Simulation summary

Crystal & Symmetry & Case & Method & Density of states N(E) averaged over approximately E$_F$ ± 0.2 eV [states/eV per atom] \\
\hline
Ag6InSn & P4/mmm & -3% biaxial strain in the (001) plane & r²SCAN & 0.280 \\
AlInO$_2$Ti$_4$ & P$\bar{6}$m2 & - & DFT-LDA & 0.668 \\